Task: estimate the PBEsol ΔSCF on r2SCAN+rVV10 geometries result for a surface Co atom (bonded to 9 Co, and to C of the adsorbate; level with the adsorbate-free surface's top heavy atom; one of 2 alike) beside reacted EtI (split into C2H5 (on Co) and I (on Co)) on bare Co(0001) (coverage 1.19 per nm²) (remark: its lab check passed, but had no case like this; other products may be lower; about the mean of a spin-split line).
Answer: Co 2p3/2 core-level shift with respect to the substrate line -0.13 eV